Q: What does DFT-r2SCAN give for monoclinic Ag₂₄P₂₃ReS₂₄ (#8)?
A: The bulk modulus is 60 GPa.